Computed values

Formula & Case & Functional & Remark & Bader atomic charge Q of the attacked arsenic centre [e] & Bader charge on the leaving As atom [e] & net atomic charge of the molecule's F from Bader analysis [e] & Transferred-H Bader charge [e] \\
\hline
vitreous As2Se3 & reaction As-As + HF → As-F + H-As of one molecule with one As-As bond, at one 2.52 Å bond picked as typical, with the attacked As bonded to 2 Se and 1 As, and the leaving As to 2 Se and 1 As at angles of 93° and 106° to the bond, with the molecule beside it, before it reacts & r²SCAN+rVV10 & a learned potential made the glass & 0.42 & 0.29 & -0.80 & 0.67 \\